Computed values

[RPBE on r²SCAN geometries] tungsten carbide W₂C [P3̄1m], interstitial Ta atom (remark: not checked against measurements; it pushes an atom of W off its site): solution energy of Ta relative to bulk Ta = 5.32 eV
[r²SCAN+rVV10] bare tetragonal W2N(001), of the β-Mo2N type, etch step *NH + HF(g) → F (on 1 W) + *NH-H (HF splitting its H-F bond; once the site has reacted with 1 HF), 1.46 nm² cell (remark: not checked against measurements; a higher saddle may lie on the way; the saddle covers only a later part of the step; the surface is metastable, as it has a lower form): reaction barrier with respect to the adsorbed reactant = 0.31 eV, TS energy relative to separated reactants = -0.73 eV
[r²SCAN+rVV10] a-HfO₂ surface, F surface density 6.7 nm⁻², ligand transfer F* + GeCl4 → Cl* + GeFCl3, which hands Cl to a top Hf atom (originally bonded to 5 F and 1 O), cell area 1.19 nm² (remark: this method missed its lab check on barriers; one patch of a glass that a learned potential made; the barrier may be largely the molecule's release from another site; the surface is metastable, as it has a lower form): reaction barrier with respect to the adsorbed reactant = 0.88 eV, TS energy relative to separated reactants = 0.12 eV, ETS − E_products(ads) = 0.39 eV, overall barrier including desorption (largest rise from any state to a later one) = 1.08 eV
[rev-vdW-DF2//r²SCAN+rVV10] F-covered HfN(100) at a coverage of 1.2 F atoms/nm², starting from the clean surface, reaction F(g) → F(surface), cell area 0.81 nm² (remark: not checked against measurements): coverage-averaged reaction energy, 0 → this coverage = -6.34 eV
[LDA on rescaled PBEsol geometries] Pt [Fm3̄m], Co impurity on the (111) surface, unreconstructed stepped (332) surface with 12.8 Å wide terraces separated by close-packed, {111}-microfaceted B steps, one Co every 8.3 Å along the step direction (remark: the same calculation in r2SCAN+rVV10 missed its lab check): step-edge binding energy Eb (most favourable terrace site to most favourable step site, positive for attraction to the step) = 0.08 eV, ΔE_step per unit step length (Co, terrace → step) = -9 meV/Å, log10 of the step-to-terrace site occupancy ratio (most stable site of each, dilute Boltzmann estimate at 25 °C) = 1.3, log10 of the step-to-terrace site occupancy ratio (most stable site of each, dilute Boltzmann estimate at 200 °C) = 0.8, log10 of the step-to-terrace site occupancy ratio (most stable site of each, dilute Boltzmann estimate at 400 °C) = 0.6
[RPBE//rev-vdW-DF2] CH₃OH(ads) → CH₃O(ads) + H(ads) on Rh(211) at a CH₂CHCH₂ precoverage of 2.8 nm⁻², A = 1.07 nm² (remark: the reactant is unbound in this method, so this means little): activation barrier relative to the adsorbed reactant = 0.88 eV
[TASK] O vacancy near the monoclinic-HfO₂(001)/amorphous-SiO₂ interface, in the amorphous SiO₂, 0.6 Å away from interface 1 (remark: one site in one model; shallow levels aren't counted): thermodynamically stable charge state at EF = E_VBM of monoclinic HfO₂ = 2 e, stable charge state at EF = E_CBM of monoclinic HfO₂ = -1 e
[ωB97M-V//ωB97X-D3(BJ)] the gas-phase dissociation Cr(CO)5(PF3) → Cr(CO)5 + PF3 (remark: not checked against measurements): bond dissociation energy (BDE) at 0 K = 1.65 eV